Simulation summary

* KYS2 in R-3m, +2% biaxial strain in the (11-20) plane: LDA E_strain 6.057 meV atom⁻¹, average in-plane normal stress (+ tensile, − compressive) 2.011 GPa